Formula & Symmetry & Case & Theory & Remark & Result \\
\hline
monoclinic hafnium(IV) oxide & P2$_{1}$/c & sulfur replacing oxygen (SO), charge +2, on the O site with 3 Hf at 2.04 to 2.14 Å, atom: Hf with 6 O at 2.02 to 2.27 Å and 1 S at 2.49 Å, 2.3 Å from the defect & DFT (r2SCAN) & - & ground-state q$_{Bader}$(Hf) 2.55 e; shift in the QTAIM atomic charge of Hf from its value in the defect-free crystal -0.10 e \\
gas-phase reaction GaMe2(OiPr) → GaMe2(OH) + propene & - & - & transition-state theory on CCSD(T)//PBE0-D3(BJ) & not checked against measurements & log10 of the HPL rate constant k∞ in s⁻¹ at 200 °C -15.7; log10 of the HPL rate constant k∞ in s⁻¹ at 300 °C -10.5; log10 of the HPL rate constant k∞ in s⁻¹ at 400 °C -6.9 \\
third intermediate in the aqueous cleavage of the Ge-O bond of Ge(OH)3-OGeH3 (a cluster model of GeO2) by water & - & 3 further explicit waters, in pure water, associative path; at this point: adduct & ωB97M-V/SMD//B3LYP-D4 & - & Wiberg bond order (WBO) of the germanium–oxygen bond to the leaving group 0.41; intrinsic atomic orbital partial charge on the central germanium atom 1.73 e; IAO charge on the leaving O -0.79 e \\
amorphous GaZnO_x (Ga/Zn = 1/5) & - & O atom (bonded to 1 Ga and 2 Zn; 2.93 Å from the defect) at an O vacancy holding one H (charge +1; as H on metal; the missing O was bonded to 1 Ga and 2 Zn; nearest metals Ga at 1.9 Å, Zn at 2.0 Å, Zn at 2.6 Å, Zn at 2.8 Å and Zn at 2.9 Å) & DFT (r2SCAN) & such values missed their lab check; a learned potential made the glass; includes a lasting rearrangement of the glass & ¹⁷O C_Q 4.39 MHz; EFG asymmetry parameter η 0.59 \\
6-atom ruthenium cluster on the bare (0001) face of β-Si$_{3}$N$_{4}$ & - & unreacted on the surface & HSE06+D3(BJ)//r2SCAN+rVV10 & the same calculation in r2SCAN+rVV10 missed its lab check; the program warned about an electronic state; the surface is metastable, as it has a lower form & energy of the heaped or upright form less the flat-lying form 1.90 eV \\
wurtzite GaN with B on 16.7% of the cation sites & - & (0001) film at -3% biaxial strain, one quasi-random Ga40B8N48 cell, single domain & DFT (LDA) & not checked against measurements & elastic stiffness constant C$_{11}$ 473 GPa; elastic stiffness constant C$_{12}$ 197 GPa; elastic stiffness constant C$_{13}$ 119 GPa; elastic stiffness constant C$_{33}$ 468 GPa; elastic stiffness constant C$_{44}$ 104 GPa \\
Al(N(CH$_{3}$)$_{2}$)3I on Al-terminated Al$_{3}$Ta(110) & - & - & rev-vdW-DF2 & - & adsorbate net charge from Bader charge analysis -1.18 e; work function change upon adsorption at one adsorbate per 1.86 nm² -0.05 eV; largest harmonic frequency of the adsorbed species 3068 cm-1 \\
amorphous InGaZnO$_{4}$ quenched at 3 K/ps & - & O atom (bonded to 3 In and 1 Ga; 3.29 Å from the defect) at an O vacancy holding two H (charge 0; as two H on metals; the missing O was bonded to 2 In and 1 Ga; nearest metals Ga at 1.9 Å, In at 2.0 Å, In at 2.5 Å, Zn at 3.1 Å and Ga at 3.4 Å) & DFT (r2SCAN) & such values missed their lab check; a learned potential made the glass & ¹⁷O C_Q 4.25 MHz; EFG asymmetry parameter η 0.07 \\
gas-phase reaction ZrEtCl3 → ZrEtCl2 + Cl & - & - & a collision-limit estimate on ωB97M-V//PBE0-D3(BJ) & not checked against measurements & upper limit of log10 k∞ (k∞ in s⁻¹) at 200 °C -37.7; upper limit of log10 k∞ (k∞ in s⁻¹) at 300 °C -28.2; upper limit of log10 k∞ (k∞ in s⁻¹) at 400 °C -21.5 \\
GaCl(AsH$_{3}$) + Cl⁺ + 2e⁻ channel in the electron ionization of gas-phase GaCl$_{2}$(AsH$_{3}$) & - & - & CCSD(T)//ωB97X-D3(BJ) & not checked against measurements & thermochemical threshold at 0 K 15.10 eV \\
gas-phase dissociative ionization e⁻ + HfCp2Me → HfCp2⁺ + CH3 + 2 e⁻ & - & - & r2SCAN-D4//ωB97X-D3(BJ) & not checked against measurements & thermochemical threshold at 0 K 8.39 eV \\
the reactant complex of the gas-phase oxidative addition Rh(CH2CHCH2)(CO) + CH3CH2I → Rh(CH2CHCH2)(C2H5)I(CO) & - & singlet & ωB97X-D3(BJ) & - & entropy relative to the separated reactants at 298 K and 1 bar -170.9 J/(mol K); total Hirshfeld charge of the reactant 1 fragment -0.19 e \\